1. YPtGe [Pnma]: LDA heat of formation -1.21 eV per atom
2. rock-salt CaSe: r²SCAN density ρ 3.78 g/cm^3, decomposition energy ΔE_d (compound minus competing phases) -388 meV atom⁻¹, E_coh 4.63 eV per atom; vs observed: density = 3.82 g/cm³, cohesive energy = 191 kcal/mol, or 4.14 eV per atom (298 K)